Simulation summary

RuIBr₂ (Amm2) | r2SCAN+rVV10 | average partial charge on ruthenium by Bader partitioning 0.70 e | average partial charge on iodine by Bader partitioning -0.04 e | average partial charge on bromine by Bader partitioning -0.33 e